{"compound": "am-HfO2 with a surface OH concentration of 6.7 per nm²", "system": "surface Hf atom (bonded to 6 O, and to O of the adsorbate; 3.3 Å below the adsorbate-free surface's top heavy atom) beside intact adsorbed benzaldehyde, θ = 0.84 nm⁻²", "method": "PBEsol ΔSCF on r2SCAN+rVV10 geometries", "remark": "its lab check passed, but had no case like this; one small patch, and a learned potential made the glass; its calibration, in a metal, may not carry over; less sure for a transition metal in a compound", "BE(Hf 4f7/2) relative to E_vac of the surface prior to adsorption (single-line experimental calibration) [eV]": 20.44}